DFT results

Calculations on Mo1 O5 V1 (space group Cm, no. 8) (temp. 300 K) with r²SCAN+U yield a cubic forces at classical thermal displacements percent of harmonic of 16, a four phonon percent of heat carrying phonons scattering of 10 and a tunnelling percent of conductivity of 4. With r²SCAN+rVV10, we obtain for orthorhombic SnSe (space group Pnma, no. 62) (temp. 300 K) a cubic forces at classical thermal displacements percent of harmonic of 22, a four phonon percent of heat carrying phonons scattering of 16 and a tunnelling percent of conductivity of 4. Calculations on LiNbO3-type ZnTiO₃ (space group R3c, no. 161) (temp. 600 K) with r2SCAN yield a cubic forces at classical thermal displacements percent of harmonic of 22, a four phonon percent of heat carrying phonons scattering of 18 and a tunnelling percent of conductivity of 30. Calculations on Cr1 Sb1 Se1 (space group P2₁3, no. 198) (temp. 600 K) with r2SCAN yield a cubic forces at classical thermal displacements percent of harmonic of 24, a four phonon percent of heat carrying phonons scattering of 8 and a tunnelling percent of conductivity of 2. With r2SCAN, we obtain for Cr3 Ga1 Mn2 Se8 (space group R-3m, no. 166) (temp. 300 K) a cubic forces at classical thermal displacements percent of harmonic of 18, a four phonon percent of heat carrying phonons scattering of 5 and a tunnelling percent of conductivity of 3. Calculations on Ho6WO12 (space group R-3) (at 600 K) with r2SCAN yield a cubic forces at classical thermal displacements percent of harmonic of 21, a four phonon percent of heat carrying phonons scattering of 18 and a tunnelling percent of conductivity of 28. Calculations on Cr2 Cu1 O4 (space group I4₁/amd, no. 141) (temp. 600 K) with r²SCAN+U yield a cubic forces at classical thermal displacements percent of harmonic of 21, a four phonon percent of heat carrying phonons scattering of 16 and a tunnelling percent of conductivity of 19. With r²SCAN+rVV10, we obtain for Ag1 Se3 Tl1 U1 (space group Cmcm, no. 63) (temp. 300 K) a cubic forces at classical thermal displacements percent of harmonic of 24, a four phonon percent of heat carrying phonons scattering of 27 and a tunnelling percent of conductivity of 13.